Relaxed structures from a DFT study of a Si vacancy near the interface of SiO2 on Si(111)

They can include metastable forms and reference structures, such as a clean host or a free molecule. Learned potentials proposed many of the starting structures, and made any amorphous part.

A periodic cell (H6O85Si181, charge +2), relaxed in r2SCAN:
272
Lattice="11.5491 0 0 0 13.3358 0 -0.2515 0.7446 30.4363" pbc="T T T"
Si 9.535 3.637 0.537
Si 7.602 0.206 0.636
Si 11.424 0.298 0.673
Si 1.944 3.455 0.715
Si 0.022 6.907 0.738
Si 3.748 6.925 0.709
Si 1.849 10.266 0.704
Si 5.595 10.333 0.66
Si 9.57 10.261 0.654
Si 3.779 0.404 0.777
Si 5.672 3.596 0.796
Si 7.603 6.852 0.825
Si 7.579 9.168 1.328
Si 7.65 2.465 1.381
Si 11.448 2.519 1.421
Si 1.819 12.504 1.434
Si 1.892 5.726 1.478
Si 9.6 5.82 1.476
Si 3.75 9.145 1.495
Si 11.483 9.176 1.517
Si 5.668 12.517 1.494
Si 9.552 12.465 1.49
Si 5.652 5.812 1.563
Si 3.812 2.517 1.738
Si 7.599 9.158 3.729
Si 7.64 2.451 3.763
Si 11.456 2.508 3.795
Si 1.843 5.787 3.834
Si 9.584 5.812 3.823
Si 3.78 9.125 3.837
Si 11.476 9.12 3.844
Si 1.923 12.531 3.772
Si 5.674 12.518 3.835
Si 9.498 12.511 3.816
Si 5.676 5.8 3.891
Si 3.769 2.488 4.021
Si 9.573 1.364 4.628
Si 7.643 4.688 4.597
Si 1.855 8.04 4.634
Si 5.717 8.038 4.628
Si 9.519 8.07 4.609
Si 3.759 11.334 4.648
Si 7.629 11.352 4.612
Si 1.788 1.367 4.673
Si 5.734 1.375 4.676
Si 3.759 4.737 4.73
Si 11.478 4.705 4.654
Si 1.835 1.361 7.024
Si 5.719 1.364 7.017
Si 9.53 1.375 6.982
Si 7.629 4.697 6.955
Si 11.475 4.695 6.999
Si 1.849 8.004 6.979
Si 5.704 8.043 6.982
Si 9.53 8.016 6.973
Si 3.772 11.379 7
Si 7.604 11.368 6.97
Si 3.771 4.705 7.053
Si 11.451 11.351 7.072
Si 1.847 10.231 7.728
Si 7.628 0.24 7.785
Si 3.776 0.262 7.795
Si 11.445 0.255 7.764
Si 1.838 3.589 7.801
Si 5.717 3.592 7.773
Si 9.541 3.596 7.768
Si 3.782 6.93 7.788
Si 7.609 6.913 7.779
Si 11.466 6.922 7.771
Si 9.511 10.235 7.751
Si 5.693 10.257 7.781
Si 1.848 3.584 10.145
Si 5.726 3.59 10.118
Si 9.544 3.594 10.114
Si -0.068 6.921 10.129
Si 3.777 6.92 10.132
Si 7.617 6.919 10.145
Si 1.813 10.244 10.114
Si 5.698 10.265 10.136
Si 9.555 10.262 10.146
Si 7.622 13.575 10.135
Si 3.778 0.26 10.161
Si 11.446 13.56 10.155
Si 3.797 2.507 10.904
Si 7.64 2.46 10.905
Si 11.454 2.474 10.889
Si 1.857 5.806 10.927
Si 5.687 5.797 10.929
Si 9.557 5.819 10.901
Si 3.762 9.145 10.879
Si 7.621 9.15 10.921
Si 1.838 12.455 10.89
Si 5.702 12.476 10.95
Si 11.454 9.127 10.952
Si 9.517 12.47 10.971
Si -0.088 2.467 13.239
Si 9.577 5.822 13.246
Si 3.75 9.148 13.225
Si 1.825 12.435 13.242
Si 3.813 2.532 13.251
Si 7.657 2.452 13.252
Si 1.873 5.803 13.288
Si 5.682 5.785 13.288
Si -0.105 9.123 13.337
Si 7.638 9.161 13.29
Si 5.702 12.476 13.316
Si 9.497 12.476 13.352
Si 1.883 1.361 13.853
Si 5.711 1.393 14.038
Si -0.061 4.689 14.033
Si 7.66 4.686 13.953
Si 5.688 8.034 13.956
Si 3.762 11.349 14.038
Si 9.567 1.377 14.135
Si 1.86 8.023 14.066
Si 9.504 8.001 14.146
Si 11.425 11.362 14.08
Si 3.764 4.717 14.203
Si 7.584 11.345 14.209
Si 1.921 1.336 16.137
Si 7.689 4.646 16.265
Si 5.683 8.035 16.274
Si 5.705 1.401 16.379
Si -0.027 4.704 16.382
Si 1.872 8.028 16.421
Si 3.73 11.335 16.385
Si 11.366 11.354 16.438
Si 9.598 1.398 16.529
Si 9.469 7.934 16.541
Si 3.765 4.722 16.65
Si 7.543 11.323 16.636
Si 3.789 13.574 17.045
Si 1.758 10.267 17.113
Si 0.063 13.612 17.082
Si 1.804 3.443 17.164
Si 5.795 3.629 17.173
Si 7.438 6.777 17.175
Si -0.047 6.917 17.184
Si 7.598 13.639 17.192
Si 9.613 3.67 17.259
Si 3.844 7.04 17.324
Si 5.548 10.146 17.293
Si 9.488 10.149 17.325
H 3.736 13.608 18.524
O 1.506 2.99 18.735
O 6.901 6.457 18.723
O 1.639 10.31 18.742
O 0.543 13.78 18.657
O 7.406 0.539 18.811
O 6.143 3.86 18.776
O 9.731 3.903 18.893
O 4.129 7.431 18.922
O 5.23 9.84 18.9
O 9.564 9.921 18.966
Si 0.152 6.821 19.52
Si 1.186 1.629 19.564
Si 6.554 5.159 19.669
H 1.19 5.835 19.898
Si 4.525 8.717 19.873
O 10.23 6.284 20.041
O 7.972 11.657 20.041
O 0.584 8.288 20.116
Si 9.518 4.824 20.228
Si 1.6 9.562 20.169
Si 8.021 13.264 20.163
O 2.535 1.097 20.272
O 9.534 13.777 20.345
Si 8.897 10.374 20.374
O 7.924 4.892 20.481
O 3.127 9.182 20.535
O 0.11 1.912 20.726
O 5.296 5.357 20.678
O 7.977 9.236 21.049
O 5.523 8.48 21.145
O 1.101 10.647 21.243
Si 10.623 0.896 21.444
O 10.032 10.744 21.438
O 7.196 13.745 21.428
O 4.773 1.395 21.537
O 10.159 4.179 21.542
Si 3.175 1.47 21.701
Si 6.704 9.165 22.049
Si -0.135 11.301 22.033
O -0.153 12.913 21.958
O 2.724 2.969 22.135
Si 5.176 5.509 22.288
Si 6.027 0.874 22.398
O 9.984 1.786 22.645
O 1.377 6.847 22.589
O 6.301 10.641 22.586
O 6.629 6.096 22.67
O 3.928 6.447 22.753
Si 10.434 3.34 22.882
O 2.655 13.78 22.851
H 0.586 7.239 22.966
O 5.102 4.11 23.1
O 0.426 3.378 23.268
O 5.553 12.995 23.325
O 6.616 2.017 23.36
Si 1.995 3.387 23.529
O 7.089 8.416 23.454
Si 2.54 6.353 23.606
O -0.023 10.846 23.567
Si 6.028 11.569 23.876
Si 7.017 6.897 24.001
Si 5.999 3.269 24.144
O 9.701 4.022 24.137
O 2.423 4.82 24.072
Si 2.28 0.713 24.413
O 8.418 6.339 24.625
O 2.383 2.303 24.667
O 0.753 13.626 24.682
O 7.221 4.065 24.808
O 4.819 11.034 24.8
O 7.329 11.749 24.845
O 2.289 10.868 24.935
H 9.859 13.079 24.851
O 5.79 6.614 25.049
O 2.378 7.161 25.014
Si 0.705 10.586 24.971
Si 8.64 4.775 25.056
O 0.561 9.025 25.318
O 5.055 2.813 25.377
O 3.304 13.237 25.365
Si 3.538 11.649 25.571
Si 11.103 13.07 25.615
Si 1.477 7.948 26.094
O 0.016 11.567 26.059
Si 7.532 11.985 26.432
O 9.081 4.672 26.616
Si 5.736 6.261 26.63
O 7.51 13.553 26.826
Si 5.097 3.24 26.931
O 8.936 11.315 26.895
O 10.909 13.985 26.93
O 5.796 4.7 27.041
O 0.367 7.137 26.988
O 7.048 7.024 27.152
O 2.485 8.613 27.182
O 3.751 11.419 27.167
O 4.372 6.799 27.278
O 6.367 11.259 27.262
O 3.631 3.302 27.59
O 5.911 2.129 27.772
O 8.48 2.422 27.823
O 10.926 3.169 27.822
O 10.632 9.39 27.783
O 1.543 1.762 27.908
Si 9.41 3.727 27.881
Si 7.305 1.35 27.954
Si -0.058 1.663 28.021
Si 3.767 8.086 28.013
Si 5.015 10.833 27.987
O 9.482 7.059 28.11
Si 10.915 7.807 28.072
O 4.905 9.225 28.071
Si 9.31 10.284 28.074
Si 7.977 7.63 28.283
O 8.073 9.244 28.263
Si 2.67 2.622 28.672
O 9.206 4.459 29.326
O 7.343 14.043 29.447
O 11.072 1.072 29.476
O 3.355 7.67 29.516
O 9.481 11.113 29.458
O 5.06 11.382 29.506
O 3.472 1.554 29.618
O 1.976 3.806 29.568
O 0.009 7.678 29.553
H 1.583 10.98 29.65
O 7.276 7.214 29.668
H 5.254 4.34 29.753

A periodic cell (H6O85Si181, charge +2), relaxed in r2SCAN:
272
Lattice="11.5491 0 0 0 13.3358 0 -0.2515 0.7446 30.4363" pbc="T T T"
Si 9.518 3.73 0.514
Si 7.617 0.266 0.621
Si 9.589 10.336 0.639
Si 1.947 3.529 0.706
Si 5.705 3.734 0.745
Si 0.065 7.015 0.707
Si 3.728 7.041 0.711
Si 5.6 10.405 0.663
Si 11.499 0.376 0.822
Si 7.625 6.939 0.818
Si 3.75 0.506 0.9
Si 1.855 10.644 1.177
Si 7.592 9.244 1.318
Si 7.643 2.542 1.351
Si 11.429 2.632 1.401
Si 1.9 5.793 1.464
Si 9.63 5.911 1.454
Si 3.74 9.268 1.532
Si 11.509 9.264 1.495
Si 9.557 12.542 1.458
Si 5.669 12.589 1.478
Si 5.658 5.933 1.555
Si 3.872 2.661 1.702
Si 1.859 12.9 2.135
Si 7.626 2.483 3.739
Si 7.61 9.156 3.718
Si 11.461 2.492 3.75
Si 1.868 5.77 3.823
Si 9.586 5.784 3.798
Si 11.467 9.103 3.825
Si 5.679 12.514 3.82
Si 9.53 12.52 3.8
Si 5.665 5.819 3.879
Si 3.769 9.126 3.855
Si 3.778 2.476 3.969
Si 1.823 1.163 4.297
Si 5.736 1.377 4.644
Si 9.546 1.4 4.588
Si 7.634 4.703 4.573
Si 11.498 4.681 4.628
Si 1.848 7.997 4.617
Si 9.509 8.017 4.6
Si 5.727 8.051 4.64
Si 7.616 11.339 4.608
Si 3.764 4.703 4.708
Si 3.88 11.297 4.676
Si 11.3 11.267 4.683
Si 1.834 1.221 6.781
Si 9.546 1.353 6.946
Si 7.636 4.682 6.934
Si 5.724 1.342 6.985
Si 3.774 4.674 7.024
Si 11.488 4.664 6.966
Si 1.852 7.991 6.964
Si 5.711 8.019 6.984
Si 9.541 8.001 6.962
Si 7.627 11.345 6.961
Si 11.48 11.346 6.996
Si 3.768 11.351 6.999
Si 3.772 0.243 7.741
Si 11.463 0.235 7.743
Si 1.849 3.479 7.671
Si 5.724 3.571 7.75
Si 9.551 3.574 7.74
Si 7.639 0.228 7.759
Si 3.778 6.902 7.771
Si 7.623 6.892 7.775
Si 11.478 6.892 7.753
Si 1.845 10.206 7.755
Si 5.718 10.231 7.777
Si 9.534 10.216 7.769
Si 1.852 3.52 10.051
Si 5.733 3.566 10.093
Si 9.552 3.572 10.089
Si -0.06 6.897 10.109
Si 3.782 6.896 10.114
Si 7.623 6.899 10.138
Si 1.833 10.212 10.108
Si 5.704 10.242 10.132
Si 9.559 10.235 10.137
Si 3.768 13.577 10.117
Si 7.633 13.552 10.108
Si 11.462 13.559 10.111
Si 7.649 2.439 10.882
Si -0.084 2.452 10.87
Si 3.8 2.483 10.869
Si 1.865 5.753 10.87
Si 5.693 5.773 10.914
Si 9.566 5.796 10.888
Si -0.082 9.104 10.946
Si 3.769 9.12 10.88
Si 7.635 9.129 10.921
Si 1.84 12.433 10.872
Si 5.703 12.462 10.917
Si 9.536 12.455 10.945
Si 7.663 2.43 13.23
Si -0.081 2.453 13.216
Si 3.812 2.511 13.219
Si 1.877 5.767 13.245
Si 9.582 5.8 13.234
Si 3.765 9.121 13.219
Si 1.829 12.413 13.22
Si 5.686 5.761 13.273
Si -0.099 9.096 13.323
Si 7.641 9.135 13.284
Si 5.701 12.459 13.286
Si 9.505 12.457 13.324
Si 1.888 1.339 13.836
Si 7.667 4.664 13.942
Si 5.715 1.375 14.015
Si -0.05 4.667 14.02
Si 1.872 7.99 14.044
Si 5.698 8.009 13.959
Si 3.768 11.329 14.022
Si 9.577 1.356 14.117
Si 9.515 7.98 14.146
Si -0.117 11.339 14.068
Si 3.768 4.691 14.183
Si 7.589 11.328 14.184
Si 1.924 1.312 16.118
Si 7.691 4.624 16.255
Si 5.69 8.007 16.276
Si 5.705 1.382 16.357
Si -0.019 4.683 16.367
Si 1.878 8.001 16.402
Si 3.734 11.315 16.369
Si 11.365 11.329 16.425
Si 9.601 1.375 16.511
Si 9.473 7.91 16.544
Si 3.766 4.7 16.631
Si 7.539 11.302 16.608
Si 3.794 13.556 17.036
Si 1.766 10.245 17.098
Si 0.073 13.587 17.07
Si 1.814 3.417 17.154
Si 5.803 3.608 17.166
Si 9.623 3.65 17.246
Si 7.446 6.754 17.187
Si -0.034 6.894 17.18
Si 7.602 13.617 17.174
Si 3.851 7.017 17.323
Si 5.551 10.123 17.288
Si 9.485 10.135 17.323
H 3.741 13.598 18.515
O 0.559 13.751 18.642
O 1.525 2.961 18.724
O 6.909 6.42 18.731
O 1.657 10.287 18.726
O 7.397 0.504 18.791
O 6.143 3.831 18.77
O 9.743 3.885 18.878
O 4.132 7.403 18.923
O 5.231 9.814 18.893
O 9.538 9.94 18.965
Si 0.153 6.81 19.517
Si 1.19 1.604 19.555
Si 6.563 5.12 19.677
H 1.184 5.827 19.92
Si 4.527 8.693 19.872
O 10.221 6.275 20.015
O 0.574 8.285 20.097
O 7.926 11.645 20.087
Si 9.532 4.805 20.215
Si 1.602 9.549 20.159
Si 8.003 13.254 20.158
O 2.524 1.068 20.287
O 9.532 13.73 20.311
Si 8.88 10.372 20.385
O 7.938 4.848 20.479
O 3.127 9.162 20.529
O 0.089 1.898 20.688
O 5.312 5.308 20.696
O 5.529 8.454 21.14
O 7.986 9.212 21.058
O 1.096 10.643 21.222
Si 10.608 0.879 21.411
O 10.029 10.748 21.432
O 7.194 13.812 21.403
O 10.204 4.176 21.52
O 4.754 1.404 21.554
Si 3.155 1.469 21.714
O -0.149 12.916 21.946
Si -0.133 11.303 22.021
O 2.704 2.978 22.111
Si 6.708 9.131 22.055
Si 5.187 5.474 22.305
Si 6.019 0.879 22.397
O 9.938 1.772 22.59
O 1.417 6.967 22.571
O 6.303 10.603 22.596
O 6.642 6.053 22.688
O 3.946 6.431 22.748
Si 10.422 3.309 22.855
O 2.623 13.8 22.879
H 0.65 7.393 22.961
O 5.094 4.092 23.145
O 0.406 3.279 23.276
O 5.556 12.962 23.274
O 6.591 1.991 23.405
Si 1.976 3.389 23.508
O 7.093 8.377 23.456
Si 2.545 6.385 23.582
O -0.013 10.861 23.556
Si 6.035 11.557 23.867
O 2.336 4.853 24.008
Si 7.024 6.863 24.018
O 9.681 4.002 24.093
Si 5.994 3.252 24.193
Si 2.294 0.752 24.451
O 8.424 6.31 24.644
O 2.424 2.346 24.663
O 4.828 11.042 24.805
O 7.337 11.761 24.829
O 0.774 13.685 24.793
O 7.232 4.033 24.852
O 2.297 10.925 24.919
H 9.883 13.159 24.934
O 2.412 7.162 25.009
Si 0.721 10.606 24.957
Si 8.659 4.744 25.063
O 5.797 6.586 25.068
O 0.605 9.038 25.282
O 5.049 2.819 25.431
O 3.347 13.273 25.369
Si 3.554 11.679 25.571
Si 11.123 13.088 25.703
Si 1.505 7.962 26.076
O 0.02 11.559 26.059
Si 7.545 12.004 26.416
O 9.179 4.633 26.598
Si 5.752 6.253 26.657
O 7.525 13.574 26.803
O 8.949 11.335 26.874
Si 5.108 3.24 26.986
O 0.385 7.161 26.962
O 5.822 4.696 27.082
O 10.928 13.91 27.084
O 7.071 7.016 27.157
O 2.515 8.63 27.157
O 3.758 11.438 27.165
O 4.393 6.798 27.313
O 6.378 11.298 27.258
O 3.671 3.319 27.693
O 1.575 1.818 27.827
O 5.897 2.1 27.811
O 8.447 2.449 27.812
O 10.649 9.413 27.765
Si 9.418 3.715 27.906
Si 7.306 1.345 27.953
O 10.904 3.09 27.992
Si 3.791 8.114 28.003
O 4.941 9.242 28.024
Si 5.029 10.852 27.977
Si 0.009 1.614 28.127
O 9.504 7.083 28.098
Si 10.937 7.83 28.052
Si 9.325 10.306 28.056
O 8.088 9.264 28.228
Si 7.999 7.651 28.275
Si 2.648 2.63 28.711
O 9.163 4.514 29.304
O 9.489 11.137 29.438
O 7.372 14.034 29.439
O 0.047 7.696 29.521
O 3.363 7.762 29.516
O 5.062 11.382 29.501
O -0.159 0.997 29.627
O 1.94 3.834 29.566
O 3.301 1.513 29.717
H 5.287 4.485 29.703
O 7.299 7.262 29.669
H 1.617 11.86 30.192

A periodic cell (H6O85Si181, charge +2), relaxed in r2SCAN:
272
Lattice="11.5491 0 0 0 13.3358 0 -0.2515 0.7446 30.4363" pbc="T T T"
Si 9.545 3.631 0.542
Si 7.611 0.204 0.63
Si 9.591 10.253 0.64
Si 11.423 0.289 0.67
Si 1.96 3.457 0.71
Si 0.032 6.897 0.709
Si 3.757 6.95 0.74
Si 1.854 10.271 0.706
Si 5.615 10.324 0.672
Si 3.773 0.406 0.762
Si 5.668 3.617 0.789
Si 7.631 6.849 0.824
Si 7.599 9.164 1.323
Si 7.637 2.473 1.372
Si 11.465 2.511 1.42
Si 1.858 12.515 1.424
Si 1.901 5.727 1.474
Si 9.618 5.806 1.479
Si 11.495 9.135 1.469
Si 5.648 12.512 1.505
Si 9.538 12.462 1.46
Si 5.668 5.835 1.566
Si 3.758 9.198 1.564
Si 3.824 2.515 1.731
Si 7.633 9.13 3.723
Si 7.635 2.466 3.757
Si 11.473 2.472 3.789
Si 1.882 5.782 3.832
Si 9.592 5.777 3.825
Si 11.473 9.137 3.818
Si 1.78 12.544 3.765
Si 5.764 12.523 3.825
Si 9.542 12.495 3.802
Si 5.666 5.84 3.891
Si 3.784 9.152 3.888
Si 3.79 2.506 4.017
Si 9.555 1.373 4.609
Si 7.632 4.709 4.6
Si 11.508 4.682 4.645
Si 1.851 8.041 4.627
Si 9.55 8.021 4.594
Si 5.729 8.087 4.65
Si 7.629 11.312 4.613
Si 11.498 11.361 4.614
Si 1.852 1.359 4.672
Si 5.72 1.369 4.691
Si 3.78 4.734 4.731
Si 1.83 1.357 7.021
Si 5.749 1.361 7.026
Si 9.562 1.366 6.97
Si -0.054 4.688 6.99
Si 7.647 4.694 6.958
Si 1.859 7.998 6.973
Si 5.728 8.022 6.998
Si 9.555 8.026 6.964
Si 7.657 11.359 6.97
Si 11.473 11.377 6.968
Si 3.789 4.702 7.054
Si 3.791 11.345 7.097
Si 1.83 10.226 7.722
Si 7.659 0.234 7.781
Si 11.46 0.242 7.798
Si 3.788 0.263 7.754
Si 1.857 3.584 7.802
Si 5.734 3.593 7.777
Si 9.562 3.586 7.758
Si 3.791 6.928 7.79
Si 7.645 6.908 7.781
Si 11.479 6.914 7.766
Si 5.743 10.241 7.758
Si 9.569 10.243 7.773
Si 1.862 3.581 10.146
Si 5.747 3.584 10.119
Si 9.565 3.591 10.108
Si -0.048 6.918 10.124
Si 3.795 6.915 10.134
Si 7.638 6.916 10.146
Si 1.86 10.241 10.109
Si 5.711 10.264 10.143
Si 9.572 10.259 10.138
Si 7.65 13.569 10.132
Si 3.791 13.573 10.157
Si 11.458 13.576 10.156
Si -0.078 2.474 10.905
Si 3.814 2.5 10.888
Si 7.662 2.455 10.901
Si 1.875 5.804 10.928
Si 5.706 5.793 10.927
Si 9.577 5.814 10.898
Si -0.073 9.128 10.941
Si 3.782 9.14 10.886
Si 7.652 9.148 10.92
Si 1.846 12.452 10.888
Si 5.726 12.475 10.941
Si 9.54 12.466 10.979
Si 7.678 2.45 13.249
Si -0.072 2.475 13.247
Si 3.829 2.522 13.243
Si 9.596 5.819 13.243
Si 3.777 9.144 13.232
Si 1.843 12.434 13.241
Si 1.891 5.804 13.289
Si 5.702 5.782 13.286
Si -0.078 9.125 13.325
Si 7.649 9.161 13.287
Si 5.72 12.476 13.314
Si 9.515 12.476 13.353
Si 1.897 1.359 13.855
Si 7.679 4.684 13.949
Si 5.73 1.392 14.033
Si -0.042 4.693 14.041
Si 5.709 8.031 13.961
Si 3.78 11.349 14.035
Si 9.585 1.376 14.138
Si 1.881 8.024 14.066
Si 9.528 8.002 14.131
Si -0.107 11.361 14.081
Si 3.782 4.713 14.196
Si 7.603 11.343 14.21
Si 1.938 1.336 16.14
Si 7.707 4.648 16.261
Si 5.702 8.036 16.278
Si 5.722 1.404 16.378
Si -0.009 4.709 16.387
Si 1.892 8.03 16.421
Si 3.749 11.338 16.383
Si 11.383 11.353 16.441
Si 9.613 1.401 16.531
Si 9.49 7.936 16.527
Si 3.783 4.723 16.646
Si 7.56 11.325 16.637
Si 3.807 13.577 17.046
Si 1.777 10.269 17.112
Si 0.077 13.614 17.083
Si 1.822 3.444 17.167
Si 5.814 3.634 17.17
Si 7.46 6.782 17.165
Si -0.028 6.924 17.186
Si 7.615 13.642 17.193
Si 9.63 3.674 17.259
Si 3.863 7.043 17.324
Si 5.566 10.148 17.294
Si 9.503 10.146 17.324
H 3.757 13.609 18.526
O 1.523 2.99 18.738
O 6.928 6.465 18.715
O 1.666 10.311 18.741
O 0.55 13.783 18.66
O 7.421 0.542 18.812
O 6.164 3.869 18.772
O 9.743 3.911 18.893
O 4.145 7.435 18.923
O 5.245 9.844 18.901
O 9.571 9.902 18.965
Si 0.172 6.831 19.522
Si 1.196 1.631 19.567
Si 6.576 5.17 19.662
H 1.213 5.846 19.895
Si 4.542 8.72 19.875
O 10.252 6.289 20.044
O 8.001 11.658 20.029
O 0.6 8.298 20.122
Si 9.534 4.831 20.228
Si 1.621 9.568 20.171
Si 8.033 13.264 20.164
O 2.541 1.093 20.277
Si 8.915 10.371 20.372
O 9.536 13.796 20.364
O 7.94 4.905 20.482
O 3.145 9.183 20.541
O 0.122 1.919 20.729
O 5.316 5.38 20.666
O 5.541 8.486 21.147
O 7.993 9.246 21.068
O 1.126 10.661 21.24
O 10.058 10.745 21.427
O 7.188 13.717 21.427
Si 10.636 0.907 21.454
O 4.776 1.392 21.541
O 10.166 4.178 21.541
Si 3.178 1.467 21.706
Si -0.114 11.307 22.029
O -0.141 12.92 21.958
O 2.724 2.963 22.143
Si 6.713 9.172 22.059
Si 5.188 5.519 22.275
Si 6.032 0.869 22.398
O 1.379 6.818 22.596
O 6.303 10.648 22.592
O 10.013 1.796 22.665
O 6.633 6.107 22.682
O 3.936 6.451 22.739
Si 10.444 3.356 22.889
O 2.661 13.776 22.857
H 0.584 7.2 22.974
O 5.116 4.109 23.065
O 6.633 2.019 23.345
O 0.434 3.427 23.279
O 5.556 13.002 23.342
Si 2.003 3.393 23.538
O 7.087 8.425 23.469
Si 2.558 6.347 23.606
O -0.004 10.849 23.562
Si 6.034 11.575 23.886
Si 7.005 6.907 24.019
Si 6.001 3.271 24.12
O 9.697 4.038 24.136
O 2.465 4.816 24.085
Si 2.279 0.711 24.416
O 2.367 2.299 24.674
O 8.402 6.345 24.651
O 0.753 13.614 24.678
O 7.215 4.067 24.801
O 4.829 11.04 24.816
O 2.301 10.869 24.946
O 7.337 11.752 24.85
H 9.86 13.067 24.851
O 2.404 7.168 25.007
Si 0.718 10.584 24.969
Si 8.631 4.776 25.062
O 5.769 6.63 25.06
O 5.04 2.817 25.34
O 0.576 9.022 25.309
O 3.305 13.243 25.373
Si 3.546 11.656 25.582
Si 11.105 13.06 25.614
Si 1.491 7.945 26.085
O 0.021 11.558 26.059
Si 7.554 11.989 26.435
O 9.067 4.648 26.621
Si 5.718 6.258 26.639
O 7.557 13.559 26.826
Si 5.085 3.233 26.897
O 8.951 11.296 26.881
O 10.914 13.977 26.927
O 5.783 4.692 27.022
O 0.376 7.122 26.958
O 7.037 7.006 27.161
O 2.487 8.609 27.186
O 3.761 11.435 27.179
O 4.365 6.784 27.327
O 6.384 11.298 27.286
O 3.622 3.298 27.562
O 5.905 2.114 27.721
O 10.925 3.155 27.818
O 10.648 9.37 27.793
O 1.549 1.751 27.919
O 8.472 2.421 27.89
Si 9.412 3.72 27.894
Si 7.295 1.346 27.953
Si -0.053 1.652 28.02
Si 3.777 8.106 28.017
O 4.934 9.227 28.007
Si 5.03 10.837 27.985
O 9.484 7.044 28.07
Si 10.924 7.779 28.051
Si 9.322 10.267 28.064
O 8.081 9.231 28.246
Si 7.985 7.617 28.272
Si 2.68 2.622 28.664
O 9.234 4.47 29.332
O 9.482 11.107 29.441
O 7.274 14.032 29.445
O 11.075 1.057 29.474
O 0.021 7.601 29.523
O 3.379 7.78 29.548
O 5.053 11.34 29.52
O 3.51 1.574 29.604
O 1.988 3.807 29.562
H 5.251 4.385 29.745
O 7.306 7.204 29.67
H 1.655 10.968 29.653
